DFT results

r2SCAN predicts that L12 trititanium aluminide has an abs(P(EF)) of 0.00 %. HSE06 predicts that MgSnAsP (space group Cc, No. 9) has a calculated bandgap of 1.65 eV. r2SCAN+rVV10 gives La10Si8O3 (space group P6/mmm) a calculated bandgap of 0.00 eV. r2SCAN predicts that SnGe4O9 (space group C2) has a r2SCAN high-frequency relative permittivity of 3.73. r2SCAN+U gives the (100) surface of Ni2SiO4 (space group Pnma) an ionization potential of 5.63 eV. r2SCAN gives the (10-1) surface of Ti9SnO20 (space group C2/m) a surface formation energy of 0.90 J/m2. DD-r2SCANH with spin-orbit coupling predicts that AgGa(SO4)2 (space group C2/m, No. 12) has a calculated bandgap of 7.29 eV. r2SCANh gives CdAlSbTe (space group Pca2_1, No. 29) a calculated bandgap of 2.07 eV. r2SCAN with the gap of HSE06, with independent particles gives ordered Ba0.75Ca0.25Si2 (space group R32, No. 155) a film extinction coefficient at 193 nm of 2.22 and a film RI at 193 nm of 0.99. r2SCAN gives indium metaphosphate (InP3O9) (space group Cc, No. 9) a maximum electromechanical coupling coefficient k_t² of 2.7 %, a highest longitudinal piezoelectric charge constant of 5.3 pC/N, an e33,max of 0.29 C/m2, a maximum e31,f of 0.28 C/m2, a maximum piezoelectric voltage constant g33 of 108.9 mV m/N and a max. harvester FoM e31,f²/ε of 1.5 GPa. Eliashberg theory (on r2SCAN's linear response, with PBEsol's spin-orbit correction) predicts that YPdAu2 (space group Pmmn) has a r2SCAN electronic specific heat coefficient γ, including any spin-orbit correction of 4.18 mJ/(mol K²), an anisotropic Eliashberg Tc (r2SCAN, with any spin-orbit correction) of 0.0 K, a dimensionless e-ph coupling constant of 0.26, a superconducting Tc within the isotropic approximation to Eliashberg theory of 0.0 K, a λ × mean-squared phonon energy from r2SCAN (SOC correction included, if any) of 44 meV² and a logarithmic average phonon frequency ω_log in r2SCAN, including any spin-orbit correction of 10.9 meV. HSE06 gives Tl3GaF6 (space group Fm-3m) a calculated direct gap Eg^dir of 4.13 eV. HSE06 gives MgSn2O5 (space group Cmcm, No. 63) a highest Γ-point phonon frequency without LO–TO splitting (HSE06) of 762 cm⁻¹, a HSE06 integrated intensity of the strongest infrared band of 1022 km/mol per formula unit, a volume-normalised total infrared band strength at the HSE06 level of 52.26 km/mol per Å³ and a relative contribution of the most intense peak to the total infrared intensity at the HSE06 level of 19 %. Experiment gives Ga2S3 (γ, F-43m) an electronic permittivity of 5.8 (298 K, infrared reflectivity). r2SCAN predicts that hexagonal gallium sesquisulfide has a r2SCAN high-frequency relative permittivity of 5.46. r2SCAN gives Fe6IrSi (space group P4/mmm, No. 123) a maximum local magnetic moment of 2.82 Bohr magnetons, a μ0M of 2.01 T, an abs(P(EF)) of 46 % and an energy change from FM to the most stable non-FM ordering of 59 meV per magnetic atom. r2SCAN predicts that MgTiN2 (space group P2/c, No. 13) (temperature: 300) has a κL along the highest-κ direction at 300 K (r2SCAN, BTE) of 7.56 W m⁻¹ K⁻¹, a mean κ_lat at 300 K with no phonon–isotope scattering (r2SCAN phonon BTE) of 6.35 W m⁻¹ K⁻¹, a 4ph scattering rate Γ_4ph normalised by the total rate for heat-carrying modes at 300 K (BTE with r2SCAN force constants) of 22.9 %, a thermal-conductivity-weighted median phonon mean free path at 300 K from r2SCAN BTE calculations of 3.5 nm, an a-axis lattice thermal conductivity at 300 K (r2SCAN, phonon BTE) of 4.69 W m⁻¹ K⁻¹ and a κL along b at 300 K (r2SCAN, phonon BTE) of 7.03 W m⁻¹ K⁻¹.